{"formula": "Y2NiGe6", "sg": "Amm2, orthorhombic", "case": "(010) face, 4.0 Å slab", "xc": "DFT-r2SCAN", "average nearest-neighbor distance ⟨dNN⟩ [angstrom]": 2.506, "film thickness measured between the outermost atomic centers [angstrom]": 3.435, "shortest interatomic distance [angstrom]": 2.293}
{"formula": "RuPtGa2", "sg": "P4/mmm, tetragonal", "case": "neutral gallium-on-ruthenium antisite defect (Ga_Ru), periodic cell with 32 atoms", "xc": "DFT-r2SCAN", "average displacement of first-nearest-neighbor atoms away from the defect site [angstrom]": 0.029, "max. displacement of host atoms [angstrom]": 0.075}
{"formula": "Ca2Pt2Pd2P3", "sg": "I-4m2, tetragonal", "xc": "DFT-PBEsol", "V/N [Å³ per atom]": 17}
{"formula": "La4PtAu2Pb", "sg": "Cm, monoclinic", "xc": "DFT-r2SCAN", "crystal density [g/cm³]": 9.777, "average nearest-neighbor distance ⟨dNN⟩ [angstrom]": 3.084, "unit cell dimension a [angstrom]": 8.470, "unit cell dimension b [angstrom]": 9.376, "lattice parameter c [angstrom]": 12.25, "angle β between the conventional lattice vectors a and c [degrees]": 109.3}
{"formula": "spinel Mg2VO4", "case": "zirconium dopant on a magnesium site (Zr_Mg), 1 of 8 replaced", "xc": "DFT-r2SCAN", "electronic DOS in a window of about ±0.4 eV centered on the Fermi energy [states/eV per atom]": 0.236, "spin polarization near the Fermi level [%]": 99.98, "cell spin magnetic moment [μB]": 6, "largest local spin magnetic moment μ_spin [μB]": 1.521}
{"formula": "WMo2VS8", "sg": "P3m1, trigonal", "case": "bromine dopant on a sulfur site (Br_S) (site 4 of 8), 1 of 24 replaced", "xc": "PBEsol+DMFT", "max. long-lived d moment (PM state) [μB]": 0.456, "largest instantaneous d-shell magnetic moment [μB]": 1.845}
{"formula": "Ca2YAu3", "sg": "Cmmm, orthorhombic", "case": "neutral calcium vacancy (V_Ca), 24-atom cell, chemical potentials of the pure elements", "xc": "MS-B86bl", "remark": "doubtful: it includes the strain energy of another functional's geometry", "energy of formation [eV]": 1.5}
{"formula": "BaIrAlO6", "sg": "P312, trigonal", "case": "(11-20) face, 10.1 Å slab", "xc": "vdW-DF-cx", "electron affinity (EA) [eV]": 5.6}